Q: What does DFT (PBEsol) give for a (100)-oriented surface of CoPdNi2 [I-4m2] (3.6 Å thin film)?
A: The WF is 5.04 eV.

Task: estimate the DFT (PBEsol) result for a (010) surface slab of TlCdSb (thickness ≈ 10 Å).
Answer: EA 3.86 eV

Task: estimate the DFT (PBEsol) result for a neutral missing strontium atom in Sr8Rh5 [Pm-3m] (Sr-rich limit, 26-atom supercell).
Answer: formation enthalpy 1.79 eV

Task: estimate the MACE-MPA-0 (machine-learned potential) result for Ba2In3GaO8 [R-3m].
Answer: volume per atom 16.2 Å3/atom

Q: What does PET-MAD-S 1.6 (machine-learned potential) give for Na2CaMgBr6 [R3]?
A: The E_f is -2.02 eV atom⁻¹.

Task: estimate the DFT (PBEsol) result for Ta substituting for Nb in Nb2Pd9Bi [P4/mmm] (1 in 4).
Answer: mean density of states in a window of roughly ±0.4 eV centred on EF 0.695 states/eV per atom

Q: What does DFT (LDA) give for a (100)-oriented surface of PdNiAu6 [I4/mmm] (10.1 Å thin film) (remark: doubtful)?
A: The mean density of states in a window of roughly ±0.2 eV centred on EF is 0.642 states/eV per atom.

Q: What does MS-PBEl give for a (010)-oriented surface of Ag4CuIn [Amm2] (8.8 Å thin film) (remark: doubtful: it includes the strain energy of another functional's geometry)?
A: The specific surface energy is 0.79 J m-2.

Task: estimate the SOGGA result for a lead atom occupying a niobium lattice site in Z phase (NbCrN) (1-in-8 replacement) (remark: doubtful: it includes the strain energy of another functional's geometry).
Answer: ΔE_sub 6.65 eV

Task: estimate the DFT (r2SCAN) result for TaNbC [P3m1].
Answer: mean density of states in a window of roughly ±0.2 eV centred on EF 0.255 states/eV per atom

Task: estimate the DFT (r2SCAN) result for a (010)-oriented surface of Mg2HfZr3N6 [C2/m] (9.5 Å thin film).
Answer: mean density of states in a window of roughly ±0.2 eV centred on EF 0.385 states/eV per atom

Q: What does DFT (r2SCAN) give for a (11-20)-oriented surface of SrZnO2 [R-3m] (7.6 Å thin film)?
A: The EA is 2.13 eV.